First-principles data

CaPt2ZnSi (space group P4/nmm), neutral Zn interstitial, 30-atom cell, from the pure elements by PBEsol -> formation energy 1.73 eV